MACE-MPA-0 (machine-learned potential) predicts that Pd3IrTe6 (space group Cm) has a shear modulus (Hill average) of 14.67 GPa, a Young's modulus (Hill average) of 39.40 GPa, a Poisson's ratio (Hill average) of 0.343, a longitudinal speed of sound in a polycrystal of 2.681 km/s, a transverse speed of sound in a polycrystal of 1.311 km/s and an elastic Debye temperature of 150.3 K.
WC gives RbNa2Bi (space group Pmmn) a shear modulus (Hill average) of 6.74 GPa, a Young's modulus (Hill average) of 17.01 GPa, an energy relative to the Fm-3m structure of 9.07 meV/atom, a Poisson's ratio (Hill average) of 0.261, a longitudinal speed of sound in a polycrystal of 2.356 km/s and a transverse speed of sound in a polycrystal of 1.340 km/s.
MACE-MPA-0 (machine-learned potential) gives rhombohedral W2Co3Ni3 (space group R32, No. 155) a shear modulus (Hill average) of 78.29 GPa, a Young's modulus (Hill average) of 214.4 GPa, an elastic constant C11 of 381.6 GPa, an elastic constant C12 of 243.6 GPa, an elastic constant C13 of 214.5 GPa and an elastic constant C33 of 353.0 GPa.
PET-MAD-S 1.6 (machine-learned potential) predicts that orthorhombic CsKSb3 (space group Fmmm, No. 69) has a shear modulus (Hill average) of 5.53 GPa, a Young's modulus (Hill average) of 14.12 GPa, a Poisson's ratio (Hill average) of 0.277, a longitudinal speed of sound in a polycrystal of 2.116 km/s, a transverse speed of sound in a polycrystal of 1.176 km/s and an elastic Debye temperature of 109.9 K.
DFT (r2SCAN) predicts that hexagonal Sn2ZnN (space group P6_3/mmc, No. 194) has a shear modulus (Hill average) of 20.68 GPa, a Young's modulus (Hill average) of 56.16 GPa, an elastic constant C11 of 94.47 GPa, an elastic constant C12 of 66.74 GPa, an elastic constant C13 of 47.24 GPa and an elastic constant C33 of 86.29 GPa.
MACE-MPA-0 (machine-learned potential) gives trigonal Sc2GeTe (space group P3m1, No. 156) (P3m1 order with 38% unlike pairs) a shear modulus (Hill average) of 36.04 GPa, a Young's modulus (Hill average) of 90.33 GPa, a highest zone-centre vibration of the computed cell of 221.3 cm⁻¹, an energy relative to the P63/mmc order of 121.0 meV/atom, a Poisson's ratio (Hill average) of 0.253 and a longitudinal speed of sound in a polycrystal of 4.645 km/s.
PET-OMat-S (machine-learned potential) gives tetragonal Np2Rh2Al (space group P4/mbm, No. 127) a shear modulus (Hill average) of 24.64 GPa, a Young's modulus (Hill average) of 69.03 GPa, an elastic constant C11 of 139.9 GPa, an elastic constant C12 of 91.68 GPa, an elastic constant C13 of 111.8 GPa and an elastic constant C33 of 143.6 GPa.
PET-OMAD-S (machine-learned potential) predicts that trigonal NaCu2LaP2 (space group P-3m1, No. 164) has a shear modulus (Hill average) of 38.65 GPa, a Young's modulus (Hill average) of 92.58 GPa, an elastic constant C11 of 168.2 GPa, an elastic constant C12 of 31.91 GPa, an elastic constant C13 of 28.86 GPa and an elastic constant C33 of 42.20 GPa.
PET-OMat-S (machine-learned potential) gives tetragonal Pd9NiCu2 (space group P4/mmm, No. 123) a shear modulus (Hill average) of 48.27 GPa, a Young's modulus (Hill average) of 131.8 GPa, an elastic constant C11 of 194.8 GPa, an elastic constant C12 of 149.3 GPa, an elastic constant C13 of 146.6 GPa and an elastic constant C33 of 196.5 GPa.
DFT (PBEsol) predicts that hexagonal Mo2Co3Si (space group P6_3/mmc, No. 194) has a shear modulus (Hill average) of 159.3 GPa, a Young's modulus (Hill average) of 404.1 GPa, an elastic constant C11 of 516.9 GPa, an elastic constant C12 of 161.0 GPa, an elastic constant C13 of 179.2 GPa and an elastic constant C33 of 546.0 GPa.
PET-OMat-S (machine-learned potential) gives tetragonal La2NiPtGa4Al8 (space group I4/mmm, No. 139) a shear modulus (Hill average) of 47.88 GPa, a Young's modulus (Hill average) of 120.8 GPa, an elastic constant C11 of 146.5 GPa, an elastic constant C12 of 52.44 GPa, an elastic constant C13 of 59.38 GPa and an elastic constant C33 of 124.6 GPa.
MACE-MPA-0 (machine-learned potential) gives orthorhombic CoGaAl2 (space group Cmcm, No. 63) a shear modulus (Hill average) of 61.61 GPa, a Young's modulus (Hill average) of 157.8 GPa, a Poisson's ratio (Hill average) of 0.281, a longitudinal speed of sound in a polycrystal of 6.127 km/s, a transverse speed of sound in a polycrystal of 3.383 km/s and an elastic Debye temperature of 464.8 K.
DFT (PBEsol) predicts that orthorhombic LuTaO4 (space group Cmc2_1, No. 36) has a shear modulus (Hill average) of 66.01 GPa, a Young's modulus (Hill average) of 164.2 GPa, a Poisson's ratio (Hill average) of 0.244, a longitudinal speed of sound in a polycrystal of 4.671 km/s and a transverse speed of sound in a polycrystal of 2.718 km/s.
PET-MAD-S 1.6 (machine-learned potential) gives tetragonal Al8Ge (space group I4/mmm, No. 139) a shear modulus (Hill average) of 24.64 GPa, a Young's modulus (Hill average) of 67.14 GPa, an elastic constant C11 of 116.8 GPa, an elastic constant C12 of 59.73 GPa, an elastic constant C13 of 68.39 GPa and an elastic constant C33 of 105.5 GPa.
EAM (force field) predicts that orthorhombic Ta3W3Mo2 (space group Immm, No. 71) has a shear modulus (Hill average) of 109.4 GPa, a Young's modulus (Hill average) of 286.5 GPa, a Poisson's ratio (Hill average) of 0.310, a longitudinal speed of sound in a polycrystal of 4.951 km/s, a transverse speed of sound in a polycrystal of 2.600 km/s and an elastic Debye temperature of 340.0 K.
PET-OMat-S (machine-learned potential) gives WCu5 (space group P-62m) a shear modulus (Hill average) of 53.38 GPa, a Young's modulus (Hill average) of 144.0 GPa, an elastic constant C11 of 248.3 GPa, an elastic constant C12 of 150.4 GPa, an elastic constant C13 of 90.16 GPa and an elastic constant C33 of 273.1 GPa.
PET-OMat-S (machine-learned potential) predicts that monoclinic GdC2 (space group C2/c, No. 15) has a shear modulus (Hill average) of 44.29 GPa, a Young's modulus (Hill average) of 113.7 GPa, a Poisson's ratio (Hill average) of 0.284, a longitudinal speed of sound in a polycrystal of 4.644 km/s, a transverse speed of sound in a polycrystal of 2.551 km/s and an elastic Debye temperature of 345.3 K.
DFT (PBEsol) gives monoclinic FrAgCu2S2 (space group C2/m, No. 12) a shear modulus (Hill average) of 8.72 GPa, a Young's modulus (Hill average) of 22.37 GPa, a Poisson's ratio (Hill average) of 0.283, a longitudinal speed of sound in a polycrystal of 2.378 km/s and a transverse speed of sound in a polycrystal of 1.309 km/s.
PET-OMat-S (machine-learned potential) predicts that triclinic La4ZnNi3O10 (space group P-1, No. 2) has a shear modulus (Hill average) of 43.50 GPa, a Young's modulus (Hill average) of 116.5 GPa, a Poisson's ratio (Hill average) of 0.340, a longitudinal speed of sound in a polycrystal of 5.228 km/s, a transverse speed of sound in a polycrystal of 2.577 km/s and an elastic Debye temperature of 362.0 K.
PET-OMat-S (machine-learned potential) gives tetragonal ZnPd2In (space group P4/mmm, No. 123) a shear modulus (Hill average) of 26.61 GPa, a Young's modulus (Hill average) of 74.45 GPa, an energy relative to the Fm-3m structure of -1.04 meV/atom and a Poisson's ratio (Hill average) of 0.399.
PET-OMat-S (machine-learned potential) predicts that rhombohedral LaCsSeTe (space group R3m, No. 160) has a shear modulus (Hill average) of 14.84 GPa, a Young's modulus (Hill average) of 37.57 GPa, an elastic constant C11 of 48.72 GPa, an elastic constant C12 of 15.54 GPa, an elastic constant C13 of 16.68 GPa and an elastic constant C33 of 45.15 GPa.
MACE-MPA-0 (machine-learned potential) predicts that rhombohedral Fe4CoGe2 (space group R-3m, No. 166) has a shear modulus (Hill average) of 63.24 GPa, a Young's modulus (Hill average) of 165.9 GPa, an elastic constant C11 of 271.9 GPa, an elastic constant C12 of 133.9 GPa, an elastic constant C13 of 71.27 GPa and an elastic constant C33 of 239.8 GPa.
DFT (r2SCAN) gives trigonal SrCd2As2 (space group P-3m1, No. 164) a shear modulus (Hill average) of 31.86 GPa, a Young's modulus (Hill average) of 79.70 GPa, an elastic constant C11 of 105.9 GPa, an elastic constant C12 of 33.79 GPa and an elastic constant C13 of 28.90 GPa.
DFT (PBEsol) predicts that rhombohedral LiScPb2O6 (space group R3, No. 146) has a shear modulus (Hill average) of 51.88 GPa, a Young's modulus (Hill average) of 133.3 GPa, an elastic constant C11 of 186.5 GPa, an elastic constant C12 of 83.25 GPa and an elastic constant C13 of 62.48 GPa.